First-principles data

Al3GaO6 (space group R3) / WC (remark: doubtful: it includes the strain energy of another functional's geometry) / ΔEf: -2.78 eV atom⁻¹
CoNiCu (space group C2) / AM05 / ΔEf: 0.10 eV atom⁻¹
SnGe4Si7 (space group Cm) / r2SCAN+rVV10+SOC (remark: doubtful: it includes the strain energy of another functional's geometry) / ΔEf: 0.06 eV atom⁻¹
3C-SiC (space group F-43m) / WC / ΔEf: -0.26 eV atom⁻¹ [experimental value: formation enthalpy = -62.7 kJ/mol (3C, 298 K)]
HfPt2S6 (space group C2/m) / PBE+D3(BJ) / ΔEf: -0.83 eV atom⁻¹
La2Mn2In (space group P4/mbm) / PBE / ΔEf: 0.01 eV atom⁻¹
WMoSSe3 (space group P3m1) / PET-OMAD-S (machine-learned potential) (remark: doubtful: it includes the strain energy of another functional's geometry) / ΔEf: -0.71 eV atom⁻¹
Ta2HfW2C5 (space group C2/m) / LDA (remark: doubtful: it includes the strain energy of another functional's geometry) / ΔEf: -0.43 eV atom⁻¹
RuCo2Ni (space group P4/mmm) / PET-OMat-S (machine-learned potential) (remark: not the ground state) / ΔEf: 0.13 eV atom⁻¹
GeSi2O6 (space group C2) / MACE-MPA-0+D3(BJ) (machine-learned potential) / ΔEf: -2.60 eV atom⁻¹
Sr2TiSnO6 (space group P4/mcc) / LDA (remark: doubtful: it includes the strain energy of another functional's geometry) / ΔEf: -3.08 eV atom⁻¹
SnZnO2 (space group P4mm) / LDA / ΔEf: -1.25 eV atom⁻¹